First-principles data

We ran optB86b-vdW on a bilayer of GaSe-type In2SeTe (Se-In-In-Te from the bottom) in AbbA CaaC stacking (stacking written from the bottom layer up, anion sites capitalized) (remark: not checked against measurements; sensitive to the choice of valence shells) and found that its energy relative to AbbA BccB stacking is 6.47 meV per unit cell and its interlayer spacing between the facing atomic planes is 3.137 Å.
We ran rev-vdW-DF2 on a bilayer of GaSe-type GaInSe2 (Se-In-Ga-Se from the bottom) on GaSe-type GaInSe2 (Se-Ga-In-Se from the bottom) in AbbA AbbA stacking (stacking written from the bottom layer up, anion sites capitalized) (remark: not checked against measurements; sensitive to the choice of valence shells) and found that its energy relative to AbbA BccB stacking is 74.67 meV per unit cell and its interlayer spacing between the facing atomic planes is 3.749 Å.
When a parallel bilayer of GaS in AbbA AbbA stacking (strain: +2% biaxial, stacking order: bottom → top, anions: uppercase) is calculated with DFT-LDA (remark: not checked against measurements), the energy relative to AbbA BccB stacking is 58.52 meV per unit cell and the interlayer spacing between the facing atomic planes is 3.727 Å.
We ran optB86b-vdW on a stack of two identically oriented GaSe monolayers with a lateral offset midway between those of AbbA BccB and AbbA CaaC (strain: -2% biaxial, stacking order: bottom → top, anions: uppercase) (remark: not checked against measurements; sensitive to the choice of valence shells) and found that its energy relative to AbbA BccB stacking is 13.05 meV per unit cell and its interlayer spacing between the facing atomic planes is 3.362 Å.
We ran HSE06-D3(BJ) on r2SCAN+rVV10 geometries on a parallel bilayer of GaSe-type AlS on GaS midway between AbbA BccB and AbbA CaaC stacking (site order bottom to top, uppercase = anion, coherently strained layers) (remark: not checked against measurements; sensitive to the layer spacing, which this method didn't relax) and found that its energy relative to AbbA BccB stacking is 16.18 meV per unit cell.
When a bilayer of GaSe-type Ga2SSe (Se-Ga-Ga-S from the bottom) on GaSe-type Ga2SSe (S-Ga-Ga-Se from the bottom) in AbbA AbbA stacking (stacking written from the bottom layer up, anion sites capitalized) is calculated with DFT-LDA (remark: not checked against measurements), the energy relative to AbbA BccB stacking is 51.81 meV per unit cell and the interlayer spacing between the facing atomic planes is 3.821 Å.